Simulation summary

[r2SCAN meta-GGA] FePd4Co4 (space group C2/m, no. 12): electronic DOS in a window of about ±0.4 eV centered on the Fermi energy = 0.660 states/eV per atom, degree of spin polarisation around E_F = -66.73 %, max. atomic spin moment m_s = 3.295 μ_B